DFT results

GW (G₀W₀@PBE) predicts that W2Mo2S3Te5 in Pm has a calculated minimum direct band gap of 1.429 eV.